Computed values

crystal, system, functional, remark, result
aqueous-phase scission of the indium–oxygen bond in InF₂(H₂O)-OIn(OH)₂(H₂O) (a molecular model for In₂O₃) by the OH⁻ ion, "hydrolysis reaction, 3 additional explicit waters, etchant concentration 1 mol/L", PBE0-D3(BJ)/SMD//B3LYP-D4, "this method missed its lab check; the metal has fewer neighbors than in many solids, so may react far more easily than its film; the metal may hold too few waters; ωB97M-V's barriers on metals are below measured ones; forms with a further bridge, which can be much lower, were left out", "Gibbs energy barrier at 25 °C (largest rise from the reactants or any minimum reached first) 26.8 kJ/mol; log10 of the Eyring rate per bond in s⁻¹ (25 °C, 1 mol/L of etchant) 8.1"
the aqueous cleavage of the Si-N bond of Si(NHSiH3)(OH)2-NHSiH3 (a cluster model of silicon nitride) by HF with HCl, "3 further explicit waters, etchant at 1 mol/L, its parts already together, associative path", ωB97M-V/C-PCM//B3LYP-D4, this method missed its lab check; ωB97M-V's Si-N barriers are far below those from measured etch rates, "Gibbs energy barrier at 25 °C (largest rise from the reactants or any minimum reached first) 27.6 kJ/mol; log10 of the Eyring rate per bond in s⁻¹ (25 °C, 1 mol/L of preassociated etchant) 8.0"
neutral Ge–Se bond hydrolysis in GeH₂(OH)–SeGeH₃ (GeSe cluster model) in water, "3 additional explicit water molecules, pure water, direct pathway without an adduct", PBE0-D3(BJ)/SMD//B3LYP-D4, this method missed its lab check, "Gibbs energy barrier at 25 °C (largest rise from the reactants or any minimum reached first) 67.8 kJ/mol; log10 of the Eyring rate per bond in s⁻¹ (25 °C, in pure water) 0.9"
the aqueous cleavage of the Hf-O bond of HfF3-OHf(OH)3 (a cluster model of HfO2) by HCl, "3 further explicit waters, etchant at 1 mol/L, its parts already together, a path on which the metal first binds the new group", ωB97M-V/C-PCM//B3LYP-D4, "this method missed its lab check; the metal has fewer neighbors than in many solids, so may react far more easily than its film; the metal may hold too few waters; ωB97M-V's barriers on metals are below measured ones; forms with a further bridge, which can be much lower, were left out", "Gibbs energy barrier at 25 °C (largest rise from the reactants or any minimum reached first) 72.5 kJ/mol; log10 of the Eyring rate per bond in s⁻¹ (25 °C, 1 mol/L of preassociated etchant) 0.1"
"the aqueous oxidation of the Si-Si bond of SiF2-Si on an edge of a ten-atom cage cut from silicon and capped with H, as on a (100) face (a cluster model of silicon) by H2O2 with F⁻", "3 further explicit waters, etchant at 1 mol/L, its parts already together, an alternative to the lowest path found, multistep oxidation", ωB97M-V/C-PCM//B3LYP-D4, this method missed its lab check; the vibrations don't confirm a saddle, Gibbs energy barrier at 25 °C (largest rise from the reactants or any minimum reached first) 71.4 kJ/mol
"SiF-Si bond at a vertex of a ten-atom silicon cage with H caps, as on Si(111), under oxidation by HO₂⁻ in water", multistep oxidation in 1 M etchant with 3 extra explicit solvent waters, ωB97M-V/SMD//B3LYP-D4, this method missed its lab check, "Gibbs energy barrier at 25 °C (largest rise from the reactants or any minimum reached first, even off the path) 52.0 kJ/mol; log10 of the Eyring rate per bond in s⁻¹ (25 °C, 1 mol/L of etchant) 3.7; log10 of the second-order Eyring rate constant per bond in L mol⁻¹ s⁻¹ (25 °C, dilute limit) 6.4"
aqueous cleavage of the Si-H bond of Si-H on the dimer of a nine-atom cage cut from Si(100) and capped with H (a cluster model of silicon) by F⁻ with NH4⁺, "associative reaction path, 1 M etchant as a preformed complex, 3 added explicit waters", ωB97M-V/C-PCM//B3LYP-D4, this method missed its lab check, "Gibbs energy barrier at 25 °C (largest rise from the reactants or any minimum reached first) 121.4 kJ/mol; log10 of the Eyring rate per bond in s⁻¹ (25 °C, 1 mol/L of preassociated etchant) -8.5"
"the aqueous cleavage of the Si-C bond of Si(OH)3-CH2F (a cluster model of a low-k film, as made or after a plasma) by water", "3 further explicit waters, in pure water, associative path", ωB97M-V/C-PCM//B3LYP-D4, this method missed its lab check, "Gibbs energy barrier at 25 °C (largest rise from the reactants or any minimum reached first) 181.8 kJ/mol; log10 of the Eyring rate per bond in s⁻¹ (25 °C, in pure water) -19.1"
the aqueous cleavage of the Si-O bond of Si(OH)F2-OSiH3 (a cluster model of SiO2) by H3PO4, "1 further explicit water, etchant at 1 mol/L, associative path", r2SCAN-D4/SMD//B3LYP-D4, this method missed its lab check, "Gibbs energy barrier at 25 °C (largest rise from the reactants or any minimum reached first) 52.3 kJ/mol; log10 of the Eyring rate per bond in s⁻¹ (25 °C, 1 mol/L of etchant) 3.6"
HF/H₃O⁺ etching of the Si-H bond of the SiH(GeH₃)₂-H cluster (model for SiGe) in water, "direct mechanism with no adduct intermediate, 3 additional explicit waters, preformed etchant complex at 1 mol/L", PBE0-D3(BJ)/SMD//B3LYP-D4, this method missed its lab check, "Gibbs energy barrier at 25 °C (largest rise from the reactants or any minimum reached first) 97.5 kJ/mol; log10 of the Eyring rate per bond in s⁻¹ (25 °C, 1 mol/L of preassociated etchant) -4.3"
hydrolytic cleavage of the gallium–oxygen bond of the Ga₂O₃ model compound Ga(OH)₂(H₂O)-OGa(OH)₂(H₂O) by H₃O⁺ in aqueous acid, "hydrolysis reaction, 3 additional explicit waters, etchant concentration 1 mol/L", ωB97M-V/SMD//B3LYP-D4, "this method missed its lab check; the metal has fewer neighbors than in many solids, so may react far more easily than its film; the metal may hold too few waters; ωB97M-V's barriers on metals are below measured ones; forms with a further bridge, which can be much lower, were left out", "Gibbs energy barrier at 25 °C (largest rise from the reactants or any minimum reached first) 41.8 kJ/mol; log10 of the Eyring rate per bond in s⁻¹ (25 °C, 1 mol/L of etchant) 5.5"
the aqueous cleavage of the Si-O bond of Si(OH)3-OAs(OH)2 (a cluster model of arsenic-doped oxide) by HF with HCl, "3 further explicit waters, etchant at 1 mol/L, its parts already together, associative path", LC-ωPBE-D3(BJ)/SMD//B3LYP-D4, this method missed its lab check, "Gibbs energy barrier at 25 °C (largest rise from the reactants or any minimum reached first) 46.1 kJ/mol; log10 of the Eyring rate per bond in s⁻¹ (25 °C, 1 mol/L of preassociated etchant) 4.7"
"Ge–Ge bond breaking in GeH(GeH₃)₂–GeH₃ by F⁻ accompanied by NH₄⁺ in aqueous medium, a molecular model of germanium", "3 additional explicit water molecules, 1 M preassociated etchant, direct pathway without an adduct, not the lowest pathway found", PBE0-D3(BJ)/SMD//B3LYP-D4, this method missed its lab check; a structure keeps a stray imaginary mode; ωB97M-V's barriers for Ge and SiGe are far above those from measured etch rates, Gibbs energy barrier at 25 °C (largest rise from the reactants or any minimum reached first) 167.9 kJ/mol
Si–Si cleavage through NH₃-assisted water attack on SiH₂F-SiH₃ (a molecular model of silicon) in aqueous solution, "explicit solvation by 3 further H2O, 1 mol dm⁻³ etchant, by an associative mechanism", LC-ωPBE-D3(BJ)/SMD//B3LYP-D4, this method missed its lab check, "Gibbs energy barrier at 25 °C (largest rise from the reactants or any minimum reached first) 52.7 kJ/mol; log10 of the Eyring rate per bond in s⁻¹ (25 °C, 1 mol/L of etchant) 3.6"
reaction of H₃PO₄ with Zn(OH)(H₂O)₂–TeH (model compound for ZnTe) that cleaves the Zn–Te linkage in aqueous solution, "1 M etchant, 3 more waters treated explicitly, bond from the metal to the incoming group forms first", r2SCAN-D4/SMD//B3LYP-D4, "this method missed its lab check; the metal has fewer neighbors than in many solids, so may react far more easily than its film; the metal may hold too few waters; ωB97M-V's barriers on metals are below measured ones", "Gibbs energy barrier at 25 °C (largest rise from the reactants or any minimum reached first) 46.0 kJ/mol; log10 of the Eyring rate per bond in s⁻¹ (25 °C, 1 mol/L of etchant) 4.7"
"Si(CH₃)(OH)₂–OSiH₃ + H₃PO₄ (aqueous Si–O cleavage, low-k organosilicate cluster model)", "explicit solvation by 6 further H2O, 1 mol dm⁻³ etchant, by an associative mechanism", PBE0-D3(BJ)/SMD//B3LYP-D4, this method missed its lab check, "Gibbs energy barrier at 25 °C (largest rise from the reactants or any minimum reached first) 71.1 kJ/mol; log10 of the Eyring rate per bond in s⁻¹ (25 °C, 1 mol/L of etchant) 0.3"